First-principles data

WC run on MnCoSn4 in I422 finished: average DOS within approximately ±0.2 eV of the Fermi level = 0.728 states/eV per atom, spin polarization near EF = -36.27 %, maximum atom-resolved spin moment = 2.522 μ_B
SOGGA11 run on CuAgCl8 in C2 finished: computed energy gap = 0.0 eV
PBEsol run on Pd2AgGa in P4/mmm finished: elastic constant C13 = 141.6 GPa, elastic constant C33 = 188.7 GPa, elastic constant C44 = 75.51 GPa, Poisson's ratio (Voigt–Reuss–Hill average) = 0.355, polycrystalline P-wave velocity = 4.549 km s⁻¹, transverse elastic wave velocity in the polycrystal = 2.157 km s⁻¹
HISS run on (100) BaZnTiSe4 surface in P4/nbm, 8.1 Å film finished: conduction band minimum below the vacuum level = 3.6 eV
OFR2 run on Nb2VMo in Fm-3m, neutral Nb-on-Mo antisite, 32-atom cell, from the pure elements (remark: doubtful: it includes the strain energy of another functional's geometry) finished: ΔEf = 0.3 eV
PBEsol run on Mg2Pt9Sb in P4/mmm, neutral vacancy on the Mg sublattice (VMg), 24-atom cell, from the pure elements finished: ΔEf = 3.5 eV
mBEEF run on Co2Al5 in P63/mmc (remark: doubtful: it includes the strain energy of another functional's geometry) finished: ΔEf = -0.5 eV/atom [measured: formation enthalpy -294 kJ/mol, or -0.435 eV/atom (ε)]
HSE06 run on Y3PtAu2In3 in P31m, neutral Y-on-In antisite, 27-atom cell finished: average DOS within approximately ±0.4 eV of the Fermi level = 0.419 states/eV per atom
r2SCAN run on (110) ordered PdIn0.75Al0.25 surface in P4/mmm, 8.9 Å film finished: average nearest-neighbor distance = 2.686 angstrom, distance between the top and bottom atomic planes of the slab = 7.127 angstrom, shortest interatomic distance = 2.503 angstrom
MACE-MPA-0 (machine-learned potential) run on GdYCuO4 in Cmcm finished: elastic Debye temperature θD = 420.2 K
r2SCAN run on SrNiF4, slab cut parallel to the (010) plane, about 7 Å thick (on the ordered crystal's own axes), with Cl for the outermost F finished: computed energy gap = 2.4 eV
r2SCAN run on (11-20) VFeSb surface in P63/mmc, 6.5 Å film (remark: doubtful) finished: vacuum work function = 4.4 eV
r2SCAN run on K2NbSnO6 in Fm-3m, neutral vacancy on the Sn sublattice (VSn), 40-atom cell finished: average displacement of first-nearest-neighbor atoms away from the defect site = -0.375 angstrom, maximum host-atom displacement = 0.862 angstrom
PBEsol run on (11-20) Mo2O3 surface in R-3c, 9.3 Å film finished: surface formation energy = 2.1 J m-2
PBEsol run on Pd6AuZn2 in Fmmm finished: elastic Debye temperature θD = 280.1 K
mBEEF run on La2Ni4AlP3 in P-4m2 finished: average DOS within approximately ±0.4 eV of the Fermi level = 0.540 states/eV per atom
SevenNet-0 (machine-learned potential) run on Sr2CaLaNi8 in R3m finished: ΔEf = -0.1 eV/atom
HSE06 run on Th2S2SeH2, substitutional Te impurity at the Se site (TeSe) in a sheet, 1 in 4 finished: computed width of the largest electronic gap close to EF = 3.717 eV, computed energy of the lowest unoccupied state relative to the highest occupied state = 3.717 eV
PBEsol run on Ca4Ga2Al in R-3m, neutral vacancy on the Ca sublattice (VCa) (7-fold site), 28-atom cell, from the pure elements finished: ΔEf = 1.3 eV
r²SCAN+SOC run on CaRhAl5 in P4/mmm, substitutional Zr impurity at the Ca site (ZrCa), 1 in 4 finished: average DOS within approximately ±0.4 eV of the Fermi level = 0.280 states/eV per atom
HSEsol run on KNaSn2Cl6 in R3 finished: computed width of the largest electronic gap close to EF = 3.259 eV, computed energy of the lowest unoccupied state relative to the highest occupied state = 3.259 eV
PBEsol run on (100) CeCoGeH surface in P4/nmm, 9.9 Å film finished: vacuum work function = 3.3 eV
SCAN run on Ni8B3C in P422 (remark: doubtful: it includes the strain energy of another functional's geometry) finished: ΔEf = -0.1 eV/atom
HSE06 run on (100) USbS surface in P4/nmm, 4.0 Å film (remark: doubtful: it includes the strain energy of another functional's geometry) finished: surface formation energy = 0.5 J m-2